Simulation summary

When an O atom (bonded to 2 In and 1 Zn at 2.01 to 2.06 Å) in amorphous In-Ga-Zn oxide (In:Ga:Zn = 4:1:1) (defect-free, quenched sample 6) is calculated with r²SCAN (remark: such values missed their lab check; a learned potential made the glass; the sign means little, as η is near 1), the C_Q (e²qQ/h) of ¹⁷O is -5.67 MHz and the quadrupole asymmetry parameter η is 0.96. We ran rev-vdW-DF2//r2SCAN+rVV10 on the reaction O-WF5* + iPrOH → O-WF4(OiPr)* + HF (co-reactant's ligand exchange; following O-H* + WF6 → O-WF5* + HF; the grafted W is bonded to one O of the surface) on α-cristobalite SiO2(101) with 4.9 single silanols per nm² (1.63 nm² cell) (remark: not checked against measurements) and found that its adsorption energy prior to reaction (negative values indicate binding) is -0.90 eV, its E(separated products) − E(separated reactants) is -0.34 eV, its reaction energy from separated reactants to separated products at the most favorable site found is -0.44 eV, its E(adsorbed products before desorption) − E(separated reactants) is -0.60 eV and its energy cost of releasing the product molecule from the surface into the gas phase is 0.25 eV.